Calculations on YAsS [Pnma] with r2SCAN + spin-orbit coupling (remark: The undoped crystal's own electrons and holes change the coefficient by 10 μV/K or more up to 10¹⁹ per cm³ at 300 K, up to 10¹⁹ at 600 K and up to 10²⁰ at 900 K, and the second set's often at heavier doping and lower temperature too. Those values, of which some even have their sign reversed, hang on the gap, and on giving electrons and holes the same relaxation time. r2SCAN usually makes a gap too narrow. HSE06 gives these bands a gap of 0.09 eV) yield a σcc/τ at zero doping and T = 300 K of 1.8 ×10¹⁸ per Ω m s, a σcc/τ at zero doping and T = 600 K of 6.6 ×10¹⁸ per Ω m s and a σcc/τ at zero doping and T = 900 K of 12 ×10¹⁸ per Ω m s. Calculations on Ge2As2Te5 [P-3m1] with HSE06 + spin-orbit coupling yield an undoped electrical conductivity over relaxation time along the a axis at 300 K of 0.0032 ×10¹⁸ per Ω m s, an undoped electrical conductivity over relaxation time along the a axis at 600 K of 0.46 ×10¹⁸ per Ω m s, an undoped electrical conductivity over relaxation time along the a axis at 900 K of 3.0 ×10¹⁸ per Ω m s, a σcc/τ at zero doping and T = 300 K of 0.0017 ×10¹⁸ per Ω m s, a σcc/τ at zero doping and T = 600 K of 0.22 ×10¹⁸ per Ω m s and a σcc/τ at zero doping and T = 900 K of 1.5 ×10¹⁸ per Ω m s. With r2SCAN + spin-orbit coupling, we obtain for La3CuSnSe7 [P63] an undoped electrical conductivity over relaxation time along the a axis at 900 K of 0.00049 ×10¹⁸ per Ω m s and a σcc/τ at zero doping and T = 900 K of 0.00085 ×10¹⁸ per Ω m s. Calculations on BiInS2 [R-3m] with r2SCAN + spin-orbit coupling (remark: The undoped crystal's own electrons and holes change the coefficient by 10 μV/K or more up to 10²¹ per cm³ at 300 K, up to 10²¹ at 600 K and up to 10²¹ at 900 K, and the second set's often at heavier doping and lower temperature too. Those values, of which some even have their sign reversed, hang on the overlap, and on giving electrons and holes the same relaxation time. r2SCAN can close a real gap. HSE06 gives these bands no gap) yield an undoped electrical conductivity over relaxation time along the a axis at 300 K of 450 ×10¹⁸ per Ω m s, an undoped electrical conductivity over relaxation time along the a axis at 600 K of 440 ×10¹⁸ per Ω m s, an undoped electrical conductivity over relaxation time along the a axis at 900 K of 440 ×10¹⁸ per Ω m s, a σcc/τ at zero doping and T = 300 K of 6.7 ×10¹⁸ per Ω m s, a σcc/τ at zero doping and T = 600 K of 7.1 ×10¹⁸ per Ω m s and a σcc/τ at zero doping and T = 900 K of 8.1 ×10¹⁸ per Ω m s. With HSE06 + spin-orbit coupling, we obtain for CrP2 [C2/m] an intrinsic σ/τ at 300 K of 79 ×10¹⁸ per Ω m s, an intrinsic σ/τ at 600 K of 79 ×10¹⁸ per Ω m s and an intrinsic σ/τ at 900 K of 80 ×10¹⁸ per Ω m s. With HSE06 + spin-orbit coupling, we obtain for ZrS3 [Cmcm] an intrinsic σ/τ at 900 K of 0.00010 ×10¹⁸ per Ω m s. Calculations on BiInSeS2 [P2_1/m] with r2SCAN + spin-orbit coupling (remark: The undoped crystal's own electrons and holes change the coefficient by 10 μV/K or more up to 10¹⁸ per cm³ at 900 K, and the second set's often at heavier doping and lower temperature too. Those values hang on the gap, and on giving electrons and holes the same relaxation time. r2SCAN usually makes a gap too narrow. HSE06 gives these bands a gap of 1.35 eV) yield an intrinsic σ/τ at 600 K of 0.00034 ×10¹⁸ per Ω m s and an intrinsic σ/τ at 900 K of 0.017 ×10¹⁸ per Ω m s. With r2SCAN + spin-orbit coupling, we obtain for PtSe2 [R-3m] (remark: The undoped crystal's own electrons and holes change the coefficient by 10 μV/K or more up to 10¹⁹ per cm³ at 300 K, up to 10²⁰ at 600 K and up to 10²⁰ at 900 K, and the second set's often at heavier doping and lower temperature too. Those values, of which some even have their sign reversed, hang on the gap, and on giving electrons and holes the same relaxation time. r2SCAN usually makes a gap too narrow. HSE06 gives these bands a gap of 0.46 eV) an intrinsic σ/τ at 300 K of 0.12 ×10¹⁸ per Ω m s, an intrinsic σ/τ at 600 K of 2.2 ×10¹⁸ per Ω m s and an intrinsic σ/τ at 900 K of 7.0 ×10¹⁸ per Ω m s.